Relaxed structures from a DFT study of atomic Br adsorbed on Si-terminated tetragonal MoSi2(112) precovered with 6.5 Br per nm²

They can include metastable forms and reference structures, such as a clean host or a free molecule. Learned potentials proposed many of the starting structures, and made any amorphous part.

A slab (Br8Mo24Si60), relaxed in rev-vdW-DF2 with the first 48 atoms held:
92
Lattice="12.8556 0 0 -3.222 9.6417 0 0 0 25" pbc="T T F"
Si 3.178 3.18 6
Si 9.606 3.18 6
Si -0.039 6.394 6
Si 6.389 6.394 6
Si 3.172 9.608 6
Si 9.6 9.608 6
Si 5.609 2.397 6.673
Si 12.036 2.397 6.673
Si 2.392 5.611 6.673
Si 8.82 5.611 6.673
Si -0.825 8.825 6.673
Si 5.603 8.825 6.673
Mo 1.581 1.583 7.321
Mo 8.009 1.583 7.321
Mo 4.793 4.797 7.321
Mo 11.22 4.797 7.321
Mo 1.576 8.011 7.321
Mo 8.004 8.011 7.321
Si 3.982 0.769 7.968
Si 10.41 0.769 7.968
Si 0.765 3.983 7.968
Si 7.193 3.983 7.968
Si 3.977 7.197 7.968
Si 10.404 7.197 7.968
Si 3.196 3.199 8.641
Si 9.624 3.199 8.641
Si -0.02 6.413 8.641
Si 6.407 6.413 8.641
Si 3.191 9.627 8.641
Si 9.619 9.627 8.641
Mo 5.597 2.385 9.289
Mo 12.024 2.385 9.289
Mo 2.38 5.599 9.289
Mo 8.808 5.599 9.289
Mo -0.836 8.813 9.289
Mo 5.591 8.813 9.289
Si 1.57 1.571 9.937
Si 7.997 1.571 9.937
Si 4.781 4.785 9.937
Si 11.209 4.785 9.937
Si 1.564 7.999 9.937
Si 7.992 7.999 9.937
Si 4 0.787 10.609
Si 10.428 0.787 10.609
Si 0.784 4.001 10.609
Si 7.212 4.001 10.609
Si 3.995 7.215 10.609
Si 10.423 7.215 10.609
Mo 3.206 3.196 11.244
Mo 9.608 3.2 11.243
Mo -0.036 6.407 11.259
Mo 6.408 6.393 11.276
Mo 3.204 9.632 11.256
Mo 9.617 9.608 11.259
Si 5.61 2.399 11.869
Si 12.005 2.401 11.893
Si 2.416 5.607 11.851
Si 8.753 5.66 11.88
Si -0.832 8.819 11.863
Si 5.626 8.833 11.877
Si 8.039 1.622 12.603
Si -1.479 4.742 12.588
Si 1.598 1.571 12.735
Si 4.792 4.776 12.72
Si 1.579 7.999 12.753
Si 8.019 8.016 12.785
Mo 4.01 0.775 13.103
Mo 0.846 4 13.126
Mo 3.982 7.222 13.1
Mo 10.437 0.804 13.174
Mo -2.379 7.255 13.223
Mo 7.218 3.935 13.259
Si 3.215 3.143 13.83
Si 0.041 6.343 13.843
Si 6.271 6.614 13.838
Si 3.196 9.579 13.825
Si 9.642 9.578 13.82
Si 9.531 4.882 13.994
Si -0.45 2.236 14.483
Si 5.64 2.243 14.482
Si 9.298 2.614 14.534
Si 2.533 5.593 14.461
Si -0.528 8.751 14.458
Si 5.564 8.936 14.521
Br 6.662 5.182 15.633
Br 9.901 6.433 15.766
Br 5.351 2.147 16.731
Br -0.205 2.245 16.728
Br 2.546 5.609 16.721
Br -0.529 8.8 16.718
Br 8.997 2.626 16.777
Br 5.601 8.615 16.766

A slab (Br8Mo24Si60), relaxed in rev-vdW-DF2 with the first 48 atoms held:
92
Lattice="12.8556 0 0 -3.222 9.6417 0 0 0 25" pbc="T T F"
Si 3.178 3.18 6
Si 9.606 3.18 6
Si -0.039 6.394 6
Si 6.389 6.394 6
Si 3.172 9.608 6
Si 9.6 9.608 6
Si 5.609 2.397 6.673
Si 12.036 2.397 6.673
Si 2.392 5.611 6.673
Si 8.82 5.611 6.673
Si -0.825 8.825 6.673
Si 5.603 8.825 6.673
Mo 1.581 1.583 7.321
Mo 8.009 1.583 7.321
Mo 4.793 4.797 7.321
Mo 11.22 4.797 7.321
Mo 1.576 8.011 7.321
Mo 8.004 8.011 7.321
Si 3.982 0.769 7.968
Si 10.41 0.769 7.968
Si 0.765 3.983 7.968
Si 7.193 3.983 7.968
Si 3.977 7.197 7.968
Si 10.404 7.197 7.968
Si 3.196 3.199 8.641
Si 9.624 3.199 8.641
Si -0.02 6.413 8.641
Si 6.407 6.413 8.641
Si 3.191 9.627 8.641
Si 9.619 9.627 8.641
Mo 5.597 2.385 9.289
Mo 12.024 2.385 9.289
Mo 2.38 5.599 9.289
Mo 8.808 5.599 9.289
Mo -0.836 8.813 9.289
Mo 5.591 8.813 9.289
Si 1.57 1.571 9.937
Si 7.997 1.571 9.937
Si 4.781 4.785 9.937
Si 11.209 4.785 9.937
Si 1.564 7.999 9.937
Si 7.992 7.999 9.937
Si 4 0.787 10.609
Si 10.428 0.787 10.609
Si 0.784 4.001 10.609
Si 7.212 4.001 10.609
Si 3.995 7.215 10.609
Si 10.423 7.215 10.609
Mo 3.179 9.623 11.228
Mo 9.616 9.632 11.243
Mo 3.197 3.195 11.264
Mo 9.608 3.204 11.264
Mo -0.003 6.404 11.313
Mo 6.408 6.384 11.266
Si -0.799 2.411 11.857
Si 5.563 2.417 11.861
Si 8.821 5.603 11.862
Si -0.826 8.842 11.864
Si 5.567 8.847 11.887
Si 2.397 5.599 11.982
Si 8.105 1.537 12.632
Si 4.866 4.755 12.619
Si 1.656 8.066 12.648
Si 1.567 1.589 12.684
Si 7.986 8.008 12.711
Si 11.228 4.803 12.754
Mo 10.462 0.795 13.122
Mo 10.384 7.242 13.097
Mo 3.981 0.8 13.153
Mo 0.786 3.942 13.164
Mo 7.273 4.028 13.24
Mo 4.061 7.219 13.155
Si 9.683 3.149 13.835
Si 6.446 6.371 13.829
Si -0.177 6.817 13.819
Si 9.56 9.576 13.816
Si 3.16 3.096 13.89
Si 6.185 1.687 14.059
Si -0.735 2.34 14.467
Si 9.075 5.593 14.468
Si 5.98 8.677 14.482
Si 2.938 9.018 14.521
Si -1.01 9.139 14.528
Si 3.511 5.343 14.664
Br 0.582 5.395 15.496
Br 6.69 3.161 15.804
Br 12.052 2.289 16.734
Br 9.114 5.615 16.73
Br 6.18 8.66 16.733
Br 2.43 8.874 16.716
Br -1.229 9.035 16.779
Br 3.882 5.185 16.889

A slab (Br8Mo24Si60), relaxed in rev-vdW-DF2 with the first 48 atoms held:
92
Lattice="12.8556 0 0 -3.222 9.6417 0 0 0 25" pbc="T T F"
Si 3.178 3.18 6
Si 9.606 3.18 6
Si -0.039 6.394 6
Si 6.389 6.394 6
Si 3.172 9.608 6
Si 9.6 9.608 6
Si 5.609 2.397 6.673
Si 12.036 2.397 6.673
Si 2.392 5.611 6.673
Si 8.82 5.611 6.673
Si -0.825 8.825 6.673
Si 5.603 8.825 6.673
Mo 1.581 1.583 7.321
Mo 8.009 1.583 7.321
Mo 4.793 4.797 7.321
Mo 11.22 4.797 7.321
Mo 1.576 8.011 7.321
Mo 8.004 8.011 7.321
Si 3.982 0.769 7.968
Si 10.41 0.769 7.968
Si 0.765 3.983 7.968
Si 7.193 3.983 7.968
Si 3.977 7.197 7.968
Si 10.404 7.197 7.968
Si 3.196 3.199 8.641
Si 9.624 3.199 8.641
Si -0.02 6.413 8.641
Si 6.407 6.413 8.641
Si 3.191 9.627 8.641
Si 9.619 9.627 8.641
Mo 5.597 2.385 9.289
Mo 12.024 2.385 9.289
Mo 2.38 5.599 9.289
Mo 8.808 5.599 9.289
Mo -0.836 8.813 9.289
Mo 5.591 8.813 9.289
Si 1.57 1.571 9.937
Si 7.997 1.571 9.937
Si 4.781 4.785 9.937
Si 11.209 4.785 9.937
Si 1.564 7.999 9.937
Si 7.992 7.999 9.937
Si 4 0.787 10.609
Si 10.428 0.787 10.609
Si 0.784 4.001 10.609
Si 7.212 4.001 10.609
Si 3.995 7.215 10.609
Si 10.423 7.215 10.609
Mo 3.192 3.192 11.241
Mo 9.616 3.2 11.235
Mo 6.403 6.388 11.24
Mo -0.031 6.413 11.275
Mo 3.198 9.626 11.266
Mo 9.626 9.607 11.251
Si 5.54 2.459 11.811
Si 12.021 2.404 11.884
Si 2.42 5.614 11.876
Si 8.757 5.642 11.873
Si -0.826 8.807 11.872
Si 5.59 8.815 11.905
Si 8.162 1.581 12.527
Si -1.486 4.749 12.627
Si 1.591 1.569 12.742
Si 4.766 4.76 12.712
Si 1.62 8.028 12.69
Si 8.01 7.984 12.745
Mo 3.985 0.761 13.14
Mo 0.839 3.996 13.121
Mo 4.026 7.205 13.146
Mo 10.476 0.783 13.154
Mo 7.233 3.952 13.224
Mo -2.403 7.243 13.219
Si 6.348 6.358 13.841
Si 9.628 9.579 13.809
Si 3.208 3.091 13.872
Si 0.056 6.366 13.862
Si 6.189 1.734 13.958
Si 9.489 4.856 14.019
Si -0.499 2.267 14.471
Si 9.326 2.563 14.524
Si 2.61 5.483 14.489
Si 5.986 8.643 14.513
Si -0.696 8.821 14.468
Si 2.989 9.103 14.475
Br 6.423 4.833 15.707
Br 9.733 6.434 15.743
Br -0.384 2.34 16.723
Br 8.737 2.388 16.705
Br 2.58 5.312 16.75
Br 6.312 8.446 16.743
Br -0.987 9.008 16.706
Br 2.609 9.078 16.704

A slab (Br8Mo24Si60), relaxed in rev-vdW-DF2 with the first 48 atoms held:
92
Lattice="12.8556 0 0 -3.222 9.6417 0 0 0 25" pbc="T T F"
Si 3.178 3.18 6
Si 9.606 3.18 6
Si -0.039 6.394 6
Si 6.389 6.394 6
Si 3.172 9.608 6
Si 9.6 9.608 6
Si 5.609 2.397 6.673
Si 12.036 2.397 6.673
Si 2.392 5.611 6.673
Si 8.82 5.611 6.673
Si -0.825 8.825 6.673
Si 5.603 8.825 6.673
Mo 1.581 1.583 7.321
Mo 8.009 1.583 7.321
Mo 4.793 4.797 7.321
Mo 11.22 4.797 7.321
Mo 1.576 8.011 7.321
Mo 8.004 8.011 7.321
Si 3.982 0.769 7.968
Si 10.41 0.769 7.968
Si 0.765 3.983 7.968
Si 7.193 3.983 7.968
Si 3.977 7.197 7.968
Si 10.404 7.197 7.968
Si 3.196 3.199 8.641
Si 9.624 3.199 8.641
Si -0.02 6.413 8.641
Si 6.407 6.413 8.641
Si 3.191 9.627 8.641
Si 9.619 9.627 8.641
Mo 5.597 2.385 9.289
Mo 12.024 2.385 9.289
Mo 2.38 5.599 9.289
Mo 8.808 5.599 9.289
Mo -0.836 8.813 9.289
Mo 5.591 8.813 9.289
Si 1.57 1.571 9.937
Si 7.997 1.571 9.937
Si 4.781 4.785 9.937
Si 11.209 4.785 9.937
Si 1.564 7.999 9.937
Si 7.992 7.999 9.937
Si 4 0.787 10.609
Si 10.428 0.787 10.609
Si 0.784 4.001 10.609
Si 7.212 4.001 10.609
Si 3.995 7.215 10.609
Si 10.423 7.215 10.609
Mo 3.193 3.176 11.232
Mo -0.02 6.409 11.244
Mo 3.169 9.627 11.246
Mo 9.62 9.624 11.243
Mo 9.61 3.197 11.274
Mo 6.417 6.389 11.25
Si -0.872 8.853 11.85
Si -0.796 2.405 11.873
Si 5.556 2.419 11.864
Si 2.371 5.628 11.897
Si 8.818 5.589 11.877
Si 5.585 8.84 11.881
Si 1.702 8.001 12.629
Si 8.13 1.538 12.652
Si 1.561 1.575 12.703
Si -1.578 4.822 12.68
Si 4.805 4.78 12.721
Si 8.018 7.994 12.728
Mo 10.474 0.789 13.113
Mo 4.059 7.21 13.144
Mo 10.423 7.196 13.136
Mo 3.983 0.8 13.229
Mo 0.825 4.003 13.155
Mo 7.236 4.017 13.229
Si 3.209 3.13 13.774
Si 6.439 6.356 13.806
Si 9.704 3.147 13.864
Si 9.603 9.506 13.862
Si 6.203 1.703 14.07
Si -0.304 8.239 14.084
Si -0.595 2.26 14.474
Si 2.82 5.395 14.495
Si 9.032 5.55 14.477
Si -0.209 5.933 14.468
Si 5.989 8.669 14.473
Si 3.078 9.053 14.513
Br 2.907 0.35 15.726
Br 6.503 3.245 15.793
Br -0.568 2.139 16.737
Br 3.118 5.107 16.727
Br 8.741 5.709 16.717
Br -0.528 5.913 16.715
Br 6.309 8.716 16.706
Br 2.695 8.827 16.731

A slab (Br9Mo24Si60), relaxed in rev-vdW-DF2 with the first 48 atoms held:
93
Lattice="12.8556 0 0 -3.222 9.6417 0 0 0 25" pbc="T T F"
Si 3.178 3.18 6
Si 9.606 3.18 6
Si -0.039 6.394 6
Si 6.389 6.394 6
Si 3.172 9.608 6
Si 9.6 9.608 6
Si 5.609 2.397 6.673
Si 12.036 2.397 6.673
Si 2.392 5.611 6.673
Si 8.82 5.611 6.673
Si -0.825 8.825 6.673
Si 5.603 8.825 6.673
Mo 1.581 1.583 7.321
Mo 8.009 1.583 7.321
Mo 4.793 4.797 7.321
Mo 11.22 4.797 7.321
Mo 1.576 8.011 7.321
Mo 8.004 8.011 7.321
Si 3.982 0.769 7.968
Si 10.41 0.769 7.968
Si 0.765 3.983 7.968
Si 7.193 3.983 7.968
Si 3.977 7.197 7.968
Si 10.404 7.197 7.968
Si 3.196 3.199 8.641
Si 9.624 3.199 8.641
Si -0.02 6.413 8.641
Si 6.407 6.413 8.641
Si 3.191 9.627 8.641
Si 9.619 9.627 8.641
Mo 5.597 2.385 9.289
Mo 12.024 2.385 9.289
Mo 2.38 5.599 9.289
Mo 8.808 5.599 9.289
Mo -0.836 8.813 9.289
Mo 5.591 8.813 9.289
Si 1.57 1.571 9.937
Si 7.997 1.571 9.937
Si 4.781 4.785 9.937
Si 11.209 4.785 9.937
Si 1.564 7.999 9.937
Si 7.992 7.999 9.937
Si 4 0.787 10.609
Si 10.428 0.787 10.609
Si 0.784 4.001 10.609
Si 7.212 4.001 10.609
Si 3.995 7.215 10.609
Si 10.423 7.215 10.609
Mo 3.194 3.196 11.247
Mo 9.601 3.195 11.237
Mo -0.029 6.399 11.253
Mo 6.41 6.392 11.282
Mo 3.192 9.628 11.25
Mo 9.61 9.609 11.282
Si 5.613 2.402 11.862
Si 2.411 5.597 11.855
Si 8.753 5.662 11.884
Si -0.827 8.826 11.86
Si 5.621 8.821 11.879
Si 12.002 2.366 12.059
Si 8.02 1.614 12.583
Si -1.467 4.727 12.552
Si 1.61 1.624 12.674
Si 4.798 4.784 12.715
Si 1.59 8.01 12.714
Si 8.051 8.017 12.804
Mo 4.014 0.781 13.101
Mo 3.977 7.222 13.094
Mo 10.369 0.786 13.213
Mo 7.213 3.935 13.248
Mo 0.884 4.046 13.186
Mo -2.364 7.226 13.205
Si 3.242 3.147 13.816
Si 0.055 6.373 13.805
Si 6.28 6.66 13.838
Si -3.021 9.556 13.807
Si 3.166 9.586 13.816
Si 9.561 4.874 13.979
Si 5.627 2.276 14.477
Si 9.22 2.638 14.504
Si 2.585 5.616 14.46
Si -0.425 8.676 14.457
Si 5.471 8.965 14.542
Si 11.735 1.234 15.208
Br 0.02 3.251 15.619
Br 6.687 5.215 15.616
Br 9.953 6.418 15.767
Br 5.374 2.163 16.731
Br 2.566 5.587 16.726
Br -0.411 8.749 16.716
Br 9.027 2.681 16.784
Br 5.249 8.614 16.773
Br 11.9 0.319 17.24

A slab (Br9Mo24Si60), relaxed in rev-vdW-DF2 with the first 48 atoms held:
93
Lattice="12.8556 0 0 -3.222 9.6417 0 0 0 25" pbc="T T F"
Si 3.178 3.18 6
Si 9.606 3.18 6
Si -0.039 6.394 6
Si 6.389 6.394 6
Si 3.172 9.608 6
Si 9.6 9.608 6
Si 5.609 2.397 6.673
Si 12.036 2.397 6.673
Si 2.392 5.611 6.673
Si 8.82 5.611 6.673
Si -0.825 8.825 6.673
Si 5.603 8.825 6.673
Mo 1.581 1.583 7.321
Mo 8.009 1.583 7.321
Mo 4.793 4.797 7.321
Mo 11.22 4.797 7.321
Mo 1.576 8.011 7.321
Mo 8.004 8.011 7.321
Si 3.982 0.769 7.968
Si 10.41 0.769 7.968
Si 0.765 3.983 7.968
Si 7.193 3.983 7.968
Si 3.977 7.197 7.968
Si 10.404 7.197 7.968
Si 3.196 3.199 8.641
Si 9.624 3.199 8.641
Si -0.02 6.413 8.641
Si 6.407 6.413 8.641
Si 3.191 9.627 8.641
Si 9.619 9.627 8.641
Mo 5.597 2.385 9.289
Mo 12.024 2.385 9.289
Mo 2.38 5.599 9.289
Mo 8.808 5.599 9.289
Mo -0.836 8.813 9.289
Mo 5.591 8.813 9.289
Si 1.57 1.571 9.937
Si 7.997 1.571 9.937
Si 4.781 4.785 9.937
Si 11.209 4.785 9.937
Si 1.564 7.999 9.937
Si 7.992 7.999 9.937
Si 4 0.787 10.609
Si 10.428 0.787 10.609
Si 0.784 4.001 10.609
Si 7.212 4.001 10.609
Si 3.995 7.215 10.609
Si 10.423 7.215 10.609
Mo 3.195 3.197 11.247
Mo 9.601 3.195 11.236
Mo 3.192 9.628 11.25
Mo -0.029 6.399 11.254
Mo 6.41 6.391 11.283
Mo 9.609 9.608 11.282
Si 5.613 2.402 11.862
Si 2.41 5.598 11.856
Si 8.754 5.662 11.885
Si -0.828 8.827 11.86
Si 5.62 8.822 11.879
Si 12.002 2.365 12.06
Si 8.02 1.615 12.582
Si -1.467 4.726 12.552
Si 1.61 1.624 12.675
Si 4.799 4.785 12.715
Si 1.59 8.01 12.715
Si 8.05 8.017 12.805
Mo 4.014 0.781 13.101
Mo 3.976 7.223 13.094
Mo 10.369 0.786 13.213
Mo 7.214 3.935 13.248
Mo 0.884 4.047 13.186
Mo -2.364 7.227 13.205
Si 3.243 3.148 13.816
Si 0.055 6.373 13.804
Si 6.279 6.665 13.839
Si -3.023 9.557 13.808
Si 3.167 9.587 13.815
Si 9.561 4.876 13.98
Si 5.626 2.28 14.476
Si 9.221 2.639 14.503
Si 2.589 5.612 14.46
Si -0.427 8.677 14.457
Si 5.469 8.967 14.544
Si 11.734 1.236 15.208
Br 0.018 3.253 15.621
Br 6.691 5.218 15.615
Br 9.951 6.421 15.768
Br 5.377 2.168 16.73
Br 2.569 5.587 16.726
Br -0.413 8.75 16.716
Br 9.033 2.683 16.783
Br 5.246 8.619 16.774
Br 11.904 0.317 17.238

A slab (Br9Mo24Si60), relaxed in rev-vdW-DF2 with the first 48 atoms held:
93
Lattice="12.8556 0 0 -3.222 9.6417 0 0 0 25" pbc="T T F"
Si 3.178 3.18 6
Si 9.606 3.18 6
Si -0.039 6.394 6
Si 6.389 6.394 6
Si 3.172 9.608 6
Si 9.6 9.608 6
Si 5.609 2.397 6.673
Si 12.036 2.397 6.673
Si 2.392 5.611 6.673
Si 8.82 5.611 6.673
Si -0.825 8.825 6.673
Si 5.603 8.825 6.673
Mo 1.581 1.583 7.321
Mo 8.009 1.583 7.321
Mo 4.793 4.797 7.321
Mo 11.22 4.797 7.321
Mo 1.576 8.011 7.321
Mo 8.004 8.011 7.321
Si 3.982 0.769 7.968
Si 10.41 0.769 7.968
Si 0.765 3.983 7.968
Si 7.193 3.983 7.968
Si 3.977 7.197 7.968
Si 10.404 7.197 7.968
Si 3.196 3.199 8.641
Si 9.624 3.199 8.641
Si -0.02 6.413 8.641
Si 6.407 6.413 8.641
Si 3.191 9.627 8.641
Si 9.619 9.627 8.641
Mo 5.597 2.385 9.289
Mo 12.024 2.385 9.289
Mo 2.38 5.599 9.289
Mo 8.808 5.599 9.289
Mo -0.836 8.813 9.289
Mo 5.591 8.813 9.289
Si 1.57 1.571 9.937
Si 7.997 1.571 9.937
Si 4.781 4.785 9.937
Si 11.209 4.785 9.937
Si 1.564 7.999 9.937
Si 7.992 7.999 9.937
Si 4 0.787 10.609
Si 10.428 0.787 10.609
Si 0.784 4.001 10.609
Si 7.212 4.001 10.609
Si 3.995 7.215 10.609
Si 10.423 7.215 10.609
Mo -0.011 6.409 11.249
Mo 6.385 6.415 11.242
Mo 3.216 3.199 11.295
Mo 9.62 3.175 11.271
Mo 3.199 9.614 11.301
Mo 9.605 9.627 11.263
Si 12.025 2.386 11.861
Si 2.394 5.621 11.867
Si 8.791 5.635 11.884
Si -0.799 8.825 11.85
Si 5.542 8.839 11.894
Si 5.608 2.397 11.989
Si 8.098 1.569 12.596
Si 4.85 4.847 12.636
Si 8.149 7.961 12.583
Si 1.557 1.57 12.745
Si 11.215 4.794 12.699
Si 1.566 8.002 12.694
Mo 3.956 0.738 13.144
Mo 0.745 3.996 13.092
Mo -2.381 7.217 13.118
Mo 10.483 0.817 13.229
Mo 7.28 4.035 13.154
Mo 3.984 7.166 13.272
Si 9.668 3.157 13.836
Si 3.036 3.405 13.779
Si -0.054 6.348 13.822
Si -3.181 9.56 13.844
Si 6.255 0.172 13.876
Si 6.321 8.016 14
Si -0.548 2.33 14.467
Si 9.234 5.461 14.478
Si 2.205 5.676 14.505
Si -0.733 8.744 14.463
Si 6.087 5.741 14.561
Si 6.896 2.299 14.763
Br 3.876 2.148 15.539
Br 3.466 8.352 15.682
Br 6.779 9.53 15.77
Br -0.525 2.351 16.73
Br 9.411 5.487 16.73
Br -0.732 8.668 16.732
Br 1.974 5.422 16.753
Br 5.665 5.607 16.777
Br 7.351 2.105 16.955

A slab (Br8Mo24Si60), relaxed in rev-vdW-DF2 with the first 48 atoms held:
92
Lattice="12.8556 0 0 -3.222 9.6417 0 0 0 25" pbc="T T F"
Si 3.178 3.18 6
Si 9.606 3.18 6
Si -0.039 6.394 6
Si 6.389 6.394 6
Si 3.172 9.608 6
Si 9.6 9.608 6
Si 5.609 2.397 6.673
Si 12.036 2.397 6.673
Si 2.392 5.611 6.673
Si 8.82 5.611 6.673
Si -0.825 8.825 6.673
Si 5.603 8.825 6.673
Mo 1.581 1.583 7.321
Mo 8.009 1.583 7.321
Mo 4.793 4.797 7.321
Mo 11.22 4.797 7.321
Mo 1.576 8.011 7.321
Mo 8.004 8.011 7.321
Si 3.982 0.769 7.968
Si 10.41 0.769 7.968
Si 0.765 3.983 7.968
Si 7.193 3.983 7.968
Si 3.977 7.197 7.968
Si 10.404 7.197 7.968
Si 3.196 3.199 8.641
Si 9.624 3.199 8.641
Si -0.02 6.413 8.641
Si 6.407 6.413 8.641
Si 3.191 9.627 8.641
Si 9.619 9.627 8.641
Mo 5.597 2.385 9.289
Mo 12.024 2.385 9.289
Mo 2.38 5.599 9.289
Mo 8.808 5.599 9.289
Mo -0.836 8.813 9.289
Mo 5.591 8.813 9.289
Si 1.57 1.571 9.937
Si 7.997 1.571 9.937
Si 4.781 4.785 9.937
Si 11.209 4.785 9.937
Si 1.564 7.999 9.937
Si 7.992 7.999 9.937
Si 4 0.787 10.609
Si 10.428 0.787 10.609
Si 0.784 4.001 10.609
Si 7.212 4.001 10.609
Si 3.995 7.215 10.609
Si 10.423 7.215 10.609
Mo 3.206 3.197 11.244
Mo 9.608 3.2 11.243
Mo -0.036 6.407 11.259
Mo 6.409 6.393 11.278
Mo 3.204 9.632 11.256
Mo 9.617 9.608 11.259
Si 5.61 2.399 11.869
Si 12.005 2.401 11.894
Si 2.416 5.607 11.852
Si 8.754 5.658 11.881
Si -0.832 8.819 11.863
Si 5.625 8.833 11.877
Si 8.04 1.623 12.603
Si -1.479 4.743 12.588
Si 1.598 1.57 12.735
Si 4.791 4.776 12.721
Si 1.58 8 12.75
Si 8.02 8.017 12.783
Mo 4.011 0.775 13.103
Mo 0.846 4 13.126
Mo 3.981 7.222 13.1
Mo 10.436 0.803 13.174
Mo -2.38 7.256 13.223
Mo 7.218 3.935 13.259
Si 3.214 3.143 13.83
Si 0.041 6.345 13.843
Si 6.27 6.614 13.838
Si 3.197 9.579 13.825
Si 9.642 9.576 13.82
Si 9.532 4.882 13.995
Si -0.447 2.233 14.483
Si 5.639 2.244 14.482
Si 9.301 2.614 14.534
Si 2.53 5.596 14.461
Si -0.528 8.751 14.459
Si 5.564 8.936 14.522
Br 6.663 5.184 15.633
Br 9.9 6.434 15.766
Br 5.35 2.148 16.731
Br -0.205 2.241 16.729
Br 2.546 5.609 16.721
Br -0.531 8.803 16.719
Br 8.995 2.626 16.776
Br 5.596 8.615 16.767
